Calculated properties

We ran SCAN on Al substituting for Ge in GeSiO4 [Cmmm] (1 in 4) and found that its computed largest energy gap near the Fermi level is 3.727 eV and its computed energy separation between the highest filled and lowest empty states is 0.000 eV.

We ran RPBE on MgZnGe₂O₆ [R3, No. 146] (remark: doubtful) and found that its orientationally averaged effective hole mass (harmonic average) is 2.901 m_0.